Q: What does r²SCAN give for a neutral rhodium-on-gold antisite (5-fold site) in Ca2RhAu3Ga4 (P-4m2) (30-atom supercell, elemental reference states)?
A: The formation enthalpy is -0.23 eV.

Task: estimate the DFT-LDA result for a neutral Rh vacancy in VRh3 (P63/mmc) (24-atom cell).
Answer: density of states within about 0.4 eV of the Fermi energy 0.872 states/eV per atom

Q: What does MGGAC give for a two-dimensional structure of VSn2S5Se (Cm) (layer count 1) (remark: doubtful)?
A: The electron affinity is 6.51 eV.

Task: estimate the r²SCAN result for a (001)-oriented B1 KBr surface (film thickness 9.8 Å).
Answer: specific surface energy 0.13 J m⁻²

Q: What does HSE give for a (001)-oriented CuPdBiSe3 surface (P212121) (film thickness 6.7 Å)?
A: The electron affinity is 4.20 eV.

Q: What does DFT-LDA give for zirconium incorporated on the silver sublattice in AgAlS2 (P3m1) (sublattice concentration 1/9)?
A: The total spin magnetic moment of the cell is 0.980 μB and the max. atomic spin moment ms is 0.466 μB.

Q: What does HSE give for a (11-20)-oriented MgSnF6 surface (R-3) (film thickness 5.3 Å) (remark: doubtful: the cells may differ in a second way, such as a distortion that only some of them made, so their differences needn't come from the stated change)?
A: The theoretical band gap Eg is 7.60 eV.

Task: estimate the GGA-PBEsol result for LuSc5IrO12 (P1).
Answer: vL (polycrystal) 6.700 km s⁻¹, shear sound speed (polycrystalline) 3.521 km s⁻¹ and Debye temperature from elastic constants 520.7 K